Calculated properties

## InGaZnO$_{4}$ quenched into the amorphous state at 3 K ps⁻¹, O atom (bonded to 2 In and 1 Ga; 3.77 Å from the defect) at interstitial H (charge -1; as H on metal; nearest metals Zn at 1.8 Å, In at 2.0 Å, Zn at 2.1 Å, Ga at 3.1 Å and Ga at 3.4 Å)
r²SCAN results
remark: not checked against measurements; a learned potential made the glass; usually not the lowest form at this charge; includes a lasting rearrangement of the glass; without the cell's charged background, about 0.2 eV higher per unit of positive charge; with the core hole its sign may differ
initial-state chemical shift of the O 1s binding energy from its mean in the defect-free film: -0.20 eV
initial-state O 1s core-level shift (CLS) from the same atom's binding energy in the pristine structure: -0.01 eV